{"formula": "trigonal HfSn3S8", "sg": "P-3m1", "xc": "HSE06@PBE", "theoretical minimum direct energy gap [eV]": 1.587}
{"formula": "hexagonal TiSiC2", "sg": "P6_3mc", "xc": "HSE", "theoretical minimum direct energy gap [eV]": 2.032}